| formula | space group | case | theory | remark | frequency of the softest non-translational phonon mode in a small supercell under 15% tensile strain (negative values denote imaginary modes) [THz] | frequency of the softest non-translational phonon mode in a small supercell under 17.5% tensile strain (negative values denote imaginary modes) [THz] | frequency of the softest non-translational phonon mode in a small supercell under 20% tensile strain (negative values denote imaginary modes) [THz] |
|---|---|---|---|---|---|---|---|
| hafnium(IV) sulfide | P-3m1, #164 | 1T polytype, in tension along [10-10], other stresses relaxed | r2SCAN+rVV10 | past the first instability in r2SCAN+rVV10 | -1.32 | -2.33 | -3.14 |